Calculated properties

HfZr2TaN4 (P3m1)
functional: PBEsol
resistivity ρ at 300 K: 23.7 uOhm cm

Cd3AsClI2 (Pm), at the lattice parameters of Cd3SbClI2
functional: HSE12s
min. optical phonon freq. at Γ (imag. as negative): 15.94 cm⁻¹

HfRu2In (Immm)
functional: r²SCAN
density of electronic states g(E) within roughly 0.4 eV on either side of the Fermi level: 0.907 states/eV per atom

Zr-Ni-Cu-Al compound Zr3NiCu2Al3 (P-62m)
functional: r²SCAN
density of electronic states g(E) within roughly 0.2 eV on either side of the Fermi level: 0.466 states/eV per atom

strontium lanthanum silver germanide SrLaAg2Ge2 (P-3m1)
functional: HSE06
remark: without LO-TO splitting
top zone-centre optical mode: 176 cm⁻¹

manganese vanadium fluoride MnVF6 (R-3)
functional: r²SCAN+rVV10
ΔE_f: -3.10 eV atom⁻¹

Zn2Ge2P2SbAs (P1)
functional: PET-OMat-S (machine-learned potential)
volume: 23.3 Å3/atom

Hf3NbC4 (Pm-3m), on the lattice of Hf3ZrC4
functional: r²SCAN
calculated VBM–CBM gap: 0.00 eV

Sr2Sc2O5 (P4/mmm)
functional: BLYP
calculated direct gap E_g,dir: 2.171 eV

SnGeSeTe (Pmc2_1)
functional: rVV10
effective mass of electrons: 0.25 m_e

lanthanum nickel copper silicide LaNiCuSi (P-6m2)
functional: PET-OMat-S (machine-learned potential)
Hill-averaged shear modulus G_H: 36.42 GPa
Young's modulus E in the Hill approximation: 96.79 GPa
single-crystal elastic constant C11: 173.6 GPa
single-crystal elastic constant C12: 78.19 GPa
single-crystal elastic constant C13: 56.45 GPa
single-crystal elastic constant C33: 132.1 GPa

Cu-Sn-Pb compound Cu3Sn2Pb (R32)
functional: PBEsol
incompressibility: 87 GPa

ordered Al0.25In0.75Se (Pm-3m)
functional: r²SCAN+SOC
remark: doubtful: the cell and its end members may not have kept one structure
alloy formation enthalpy from the Fm-3m parent compounds InSe and AlSe: 35.59 meV/atom

Ba2Bi2O2TeS2 (C2/m)
functional: PBEsol
remark: doubtful: the cell and its end members may not have kept one structure
alloy formation enthalpy from the C2/m parent compounds Ba2Bi2O2S3 and Ba2Bi2O2Te3: 33.45 meV/atom

manganese diselenide (P6_3/mmc), at the lattice parameters of VSe2
functional: rVV10
density of electronic states g(E) within roughly 0.2 eV on either side of the Fermi level: 0.814 states/eV per atom
degree of spin polarisation around E_F: -44.20 %
highest spin magnetic moment among all atomic sites: 2.534 μ_B
experimental value: unstrained MnSe2 (pyrite, Pa-3): ordered moment = 5 μB (for Mn)

Fe-Ni compound Fe5Ni (P4/mmm), uniaxial strain ∥ [001]: -1.5%
functional: PBEsol
remark: not the ground state
volume: 10.9 Å3/atom

SbAsN6 (R3)
functional: HSE06
effective mass of electrons: 1.63 m_e

rubidium cesium lead arsenide RbCsPb2As2 (C2/m)
functional: LDA
min. optical phonon freq. at Γ (imag. as negative): 35.04 cm⁻¹

Ge4CuSSe4 (R3m)
functional: MACE-MPA-0 (machine-learned potential)
remark: without LO-TO splitting
top zone-centre optical mode: 251 cm⁻¹

indium sulfide bromide (P3m1)
functional: PET-OMat-S+D3(BJ) (machine-learned potential)
ΔE_f: -0.88 eV atom⁻¹

Li2CaOTe (P4/mmm)
functional: PBEsol
hole effective mass (harmonic mean over directions): 0.570 m_e
Hill-averaged shear modulus G_H: 39.76 GPa
Young's modulus E in the Hill approximation: 96.62 GPa
single-crystal elastic constant C11: 85.98 GPa
single-crystal elastic constant C12: 50.45 GPa

CaMnSe2O8 (C2/m)
functional: SCAN+rVV10
magnetic moment per atom: 0.42 μB/atom

InGa3P2Sb2 (Pm), uniaxial strain ∥ [100]: -3%
functional: HSE06
remark: without LO-TO splitting
top zone-centre optical mode: 353 cm⁻¹

scandium tantalate (I-4m2)
functional: r²SCAN
volume: 13.2 Å3/atom